First-principles data

crystal & symmetry & system & functional & remark & result \\
\hline
ordered Sn1.5Ge0.5C & P63mc & +3% (11-20) biaxial strain & GGA-PBEsol & doubtful & total energy per atom referenced to zero strain 16.60 meV per atom \\
RuCoAl2 & Fm-3m & under uniaxial strain of -2.4% in the [111] direction, other dimensions fixed & PET-OMat-S (machine-learned potential) & - & total energy per atom referenced to zero strain 8.433 meV per atom; axial stress under uniaxial loading (tensile positive) -9.255 GPa \\
NbMo3S8 & Imm2 & +2.4% (010) biaxial strain & PBE+D3(BJ) & - & total energy per atom referenced to zero strain 16.17 meV per atom; half-trace of the in-plane stress tensor (compression negative) 5.897 GPa \\
cubic SrTiO3 & Pm-3m & +2% uniaxial strain along [110], other dimensions held & PET-OMat-S+D3(BJ) (machine-learned potential) & - & total energy per atom referenced to zero strain 4.727 meV per atom; axial stress under uniaxial loading (tensile positive) 6.159 GPa \\
ordered CsGeCl1.5Br1.5 & Cm & -1.2% (001) biaxial strain & SevenNet-0 (machine-learned potential) & - & total energy per atom referenced to zero strain 0.558 meV per atom; half-trace of the in-plane stress tensor (compression negative) -0.194 GPa \\
ordered W0.375Mo0.625N & Cm & +2% (001) biaxial strain & PET-MAD-S 1.6 (machine-learned potential) & - & total energy per atom referenced to zero strain 10.78 meV per atom; half-trace of the in-plane stress tensor (compression negative) 8.394 GPa \\
ordered CsPbCl2.5Br0.5 & Cmmm & strained +3% in shear between [010] and [100] & PET-OMat-S (machine-learned potential) & - & total energy per atom referenced to zero strain 0.352 meV per atom; stress in shear 0.106 GPa \\
GeS & - & sheet, +2.4% uniaxial strain in its plane, at right angles to a shortest lattice vector & GGA-PBEsol & - & total energy per atom referenced to zero strain 0.629 meV per atom; 2D uniaxial stress σ (positive in tension) 0.225 N/m \\
ordered Zr0.5Ti0.5Se2 & P2/m & +1.5% (100) biaxial strain & r2SCAN+D3(BJ) & - & total energy per atom referenced to zero strain 4.266 meV per atom; half-trace of the in-plane stress tensor (compression negative) 2.018 GPa \\
RhTe2 & Pnnm & +1% uniaxial strain along [010], other dimensions held & GGA-PBEsol & - & total energy per atom referenced to zero strain 1.169 meV per atom; axial stress under uniaxial loading (tensile positive) 1.740 GPa \\
HfGe2SiO8 & Pm & -0.8% (001) biaxial strain & DFT-LDA & doubtful: it includes the strain energy of another functional's geometry & total energy per atom referenced to zero strain 0.475 meV per atom \\
FePtPdNi & R3m & +1% (10-10) biaxial strain & PET-OMat-S (machine-learned potential) & - & total energy per atom referenced to zero strain 2.461 meV per atom; half-trace of the in-plane stress tensor (compression negative) 2.846 GPa \\